Calculated properties

Within rev-vdW-DF2, Ag2TeBr6 in R-3 is found to have a lowest optical phonon at the zone centre (negative if imaginary) of 21.47 cm⁻¹. Ba2SrCl6 in P-62m was studied in SevenNet-l3i5 (machine-learned potential), where its lowest optical phonon at the zone centre (negative if imaginary) equals 42.38 cm⁻¹. Cd3Be2Te5 in R3m was studied in SevenNet-l3i5 (machine-learned potential), where its lowest optical phonon at the zone centre (negative if imaginary) equals 20.95 cm⁻¹. NbWMn4 in P-3m1 was studied in MACE-MPA-0 (machine-learned potential), where its lowest optical phonon at the zone centre (negative if imaginary) equals 67.14 cm⁻¹. Within MACE-MPA-0 (machine-learned potential), Ta4WCr3N4 in Amm2 is found to have a lowest optical phonon at the zone centre (negative if imaginary) of 70.27 cm⁻¹. Within GGA-PBEsol, PdAuAg2 in P-3m1 is found to have a lowest optical phonon at the zone centre (negative if imaginary) of 96.77 cm⁻¹. Within PET-OMat-S (machine-learned potential), CrV2WN4 in P-6m2 is found to have a lowest optical phonon at the zone centre (negative if imaginary) of 119.4 cm⁻¹. Ga7N6Sb in R3m was studied in SevenNet-0 (machine-learned potential), where its lowest optical phonon at the zone centre (negative if imaginary) equals 22.69 cm⁻¹. Within PET-OMAD-S (machine-learned potential), Ga7AsSb6 in I-4m2 is found to have a lowest optical phonon at the zone centre (negative if imaginary) of 35.14 cm⁻¹. Within EAM (force field), Ta4Co3Ni in Amm2 is found to have a lowest optical phonon at the zone centre (negative if imaginary) of -55.83 cm⁻¹. Within r²SCAN, In3GeBi in P2_1/m is found to have a lowest optical phonon at the zone centre (negative if imaginary) of 26.44 cm⁻¹. C12H12O4 in C2/m (at 3 GPa) was studied in HSE06+D3(BJ), where its lowest optical phonon at the zone centre (negative if imaginary) equals 38.96 cm⁻¹. Within MACE-MPA-0 (machine-learned potential), MgBeZn2Se4 in I-42m is found to have a lowest optical phonon at the zone centre (negative if imaginary) of 75.89 cm⁻¹. Within GGA-PBEsol, RbNaMnH6 in F-43m is found to have a lowest optical phonon at the zone centre (negative if imaginary) of -286.1 cm⁻¹. Within B3LYP, willemite-type zinc germanate is found to have a lowest optical phonon at the zone centre (negative if imaginary) of 70.02 cm⁻¹. Within MACE-MPA-0 (machine-learned potential), La2Ag2ZnCd in P-3m1 is found to have a lowest optical phonon at the zone centre (negative if imaginary) of 37.21 cm⁻¹. Within SevenNet-0 (machine-learned potential), MgLa2Zn3 in P4/mmm is found to have a lowest optical phonon at the zone centre (negative if imaginary) of 52.94 cm⁻¹. Li4CaBi2 in R-3m was studied in PET-MAD-S 1.6 (machine-learned potential), where its lowest optical phonon at the zone centre (negative if imaginary) equals 48.49 cm⁻¹. Within PET-OMat-S (machine-learned potential), ZrTa6Nb2 in P-3m1 is found to have a lowest optical phonon at the zone centre (negative if imaginary) of 54.97 cm⁻¹. Within GGA-PBEsol, BaYAlO4 in I4mm is found to have a lowest optical phonon at the zone centre (negative if imaginary) of 89.51 cm⁻¹. Ac2SeTeCl2 in P-3m1 was studied in GGA-PBEsol, where its lowest optical phonon at the zone centre (negative if imaginary) equals 49.72 cm⁻¹. carbon dioxide in R-3c was studied in r2SCAN+D3(BJ), where its lowest optical phonon at the zone centre (negative if imaginary) equals 26.48 cm⁻¹. Within PET-OMat-S (machine-learned potential), Hf2Fe7 in C2/m is found to have a lowest optical phonon at the zone centre (negative if imaginary) of 90.56 cm⁻¹. Within GGA-PBEsol, SrGa2P2 in P6_3/mmc is found to have a lowest optical phonon at the zone centre (negative if imaginary) of 49.66 cm⁻¹, a reflectance at 589 nm of 41.79 %, a refractive index at 589 nm of 4.529, an extinction coefficient at 589 nm of 0.744, a refractive index at 193 nm of 0.998 and an extinction coefficient at 193 nm of 2.376. Within vdW-DF-cx, Ca3PbSe4 in P4/mmm is found to have a lowest optical phonon at the zone centre (negative if imaginary) of 41.80 cm⁻¹. Within GGA-PBEsol, W3Mo2Ru5 in P4/mmm is found to have a lowest optical phonon at the zone centre (negative if imaginary) of 55.55 cm⁻¹. Within GGA-PBEsol, Mg4LaGe3 in P4/mmm is found to have a lowest optical phonon at the zone centre (negative if imaginary) of 68.29 cm⁻¹. BaMg2Si2O7 in C2/c was studied in GGA-PBEsol, where its lowest optical phonon at the zone centre (negative if imaginary) equals 58.46 cm⁻¹, its mean electronic relative permittivity equals 2.943 and its long-wavelength refractive index (mean over directions) equals 1.716. Within GGA-PBEsol, CaAuAs in P-6m2 is found to have a lowest optical phonon at the zone centre (negative if imaginary) of 18.77 cm⁻¹. Cs2WI6 in Fm-3m was studied in GGA-PBEsol, where its lowest optical phonon at the zone centre (negative if imaginary) equals 28.37 cm⁻¹. gamma-zirconium monohydride (+1.6% biaxial strain in the (001) plane) was studied in LDA, where its lowest optical phonon at the zone centre (negative if imaginary) equals 144.0 cm⁻¹. Within GGA-PBEsol, ScPtNiCu in Pmmm is found to have a lowest optical phonon at the zone centre (negative if imaginary) of 146.9 cm⁻¹.